Computed values

We ran r²SCAN+rVV10 with HSE06 band edges on a film of BN(0001) [P6$_3$/mmc] on Ba$_2$HfS$_4$(101) [I4/mmm] and found that its valence band step from the substrate to the film is -1.00 eV and its conduction band step from the substrate to the film is 2.89 eV.
When Fd-3m Ge(110) on I-42d AgInS2(110) is calculated with HSE06 (remark: not checked against measurements), the valence band step from the substrate to the film is 1.41 eV and the conduction band step from the substrate to the film is 0.67 eV.
When a film of YScO$_3$(100) [Pnma] on K$_3$OI(100) [Pm$\bar{3}$m] is calculated with r²SCAN+rVV10 with HSE06 band edges, the valence band step from the substrate to the film is -0.78 eV and the conduction band step from the substrate to the film is 3.17 eV.
We ran r²SCAN+rVV10 with HSE06 band edges on C2/m As2Te3(201) on I-42d CuInSe2(110) and found that its valence band step from the substrate to the film is -0.05 eV and its conduction band step from the substrate to the film is -0.13 eV.
When a film of MnPS$_3$(001) [C2/m] on ZrO$_2$(111) [Fm$\bar{3}$m] is calculated with r²SCAN+rVV10 with HSE06 band edges, the valence band step from the substrate to the film is 0.50 eV and the conduction band step from the substrate to the film is -1.51 eV.
We ran r²SCAN+rVV10 with HSE06 band edges on a film of RuSi(100) [P2$_1$3] on MgSe$_2$(100) [Pa$\bar{3}$] and found that its valence band step from the substrate to the film is 1.09 eV and its conduction band step from the substrate to the film is -0.88 eV.
When a film of SiGe(110) [F$\bar{4}$3m] on MgNb$_2$O$_6$(100) [Pbcn] is calculated with r²SCAN+rVV10 with HSE06 band edges, the valence band step from the substrate to the film is 3.67 eV and the conduction band step from the substrate to the film is -0.51 eV.
When P4/nmm PrOCl(001) on I-42d CuInTe2(001) is calculated with r²SCAN+rVV10 with HSE06 band edges (remark: 4f levels left out), the valence band step from the substrate to the film is -2.48 eV and the conduction band step from the substrate to the film is 2.58 eV.
We ran r²SCAN+rVV10 with HSE06 band edges on a film of CdP$_2$(100) [Pna2$_1$] on Te(10$\bar{1}$0) [P3$_1$21] and found that its valence band step from the substrate to the film is -0.25 eV and its conduction band step from the substrate to the film is 1.46 eV. Measurements on Te on CdP2 find a Schottky barrier for electrons of 1.2 eV (single crystal, 2e+16 carriers per cm³, n-type, metal deposited in vacuum, cleaved surface).
When Pnma Bi2S3(100) on Fm-3m PoO2(110) is calculated with r²SCAN+rVV10 with HSE06 band edges, the valence band step from the substrate to the film is 0.68 eV.
We ran r²SCAN+rVV10 on I-42d AgInS2(101) on I-42d AgInSe2(101) (remark: not checked against measurements) and found that its valence band step from the substrate to the film is -0.27 eV and its conduction band step from the substrate to the film is 0.18 eV.
We ran r²SCAN+rVV10 with HSE06 band edges on C2/m AlNbO4(110) on C2221 Y3TaO7(100) and found that its valence band step from the substrate to the film is -1.37 eV and its conduction band step from the substrate to the film is -1.32 eV.